Simulation summary

Crystal	Case	Method	Remark	Result
boron substituted for gallium or indium at the interface between In$_{0.5}$Ga$_{0.5}$P and the GaAs(001) substrate	sheet concentration of 0.78×10¹⁴ atoms/cm²	r2SCAN meta-GGA	-	interfacial segregation energy relative to bulk GaAs -0.05 eV; interfacial segregation energy relative to bulk In$_{0.5}$Ga$_{0.5}$P -0.05 eV; band offset shift (In$_{0.5}$Ga$_{0.5}$P − GaAs) 0.00 eV
MgY on BeTe(001)	-	r2SCAN with HSE06 band edges	this method failed its lab check	E$_{c}$ − E$_{F}$ at the interface 0.79 eV; E$_{F}$ − E$_{v}$ at the interface 1.62 eV
Ir(001) deposited on Mo$_{2}$N(101)	-	r2SCAN+rVV10	the interface didn't stay intact	interfacial spacing d 1.61 Å
GaN–a-B$_{0.8}$Hf$_{0.2}$O$_{1.6}$ interface	-	dielectric-dependent PBE0	a learned potential made the glass	theoretical energy gap of the insulator 9.036 eV
ZrOs on 6H-SiC(0001)	-	r2SCAN meta-GGA	-	interfacial energy γ 1.95 J m-2
R-3c Al6Ge5(10-11) on P2/c YTaO4(001)	-	r2SCAN+rVV10 with HSE06 band edges	-	valence band offset ΔE$_{v}$ (positive if lower in the substrate) 4.97 eV; conduction band offset ΔE$_{c}$ (positive if lower in the substrate) 0.15 eV
Cr$_{3}$Si on N-terminated diamond(111)	-	r2SCAN with HSE06 band edges	this method failed its lab check	E$_{c}$ − E$_{F}$ at the interface 2.95 eV; E$_{F}$ − E$_{v}$ at the interface 2.35 eV
PdTe(10$\bar{1}$0)/RuIn$_{3}$(101) interface	-	r2SCAN+rVV10	-	minimum interfacial distance 2.59 Å; interface dipole potential 0.73 eV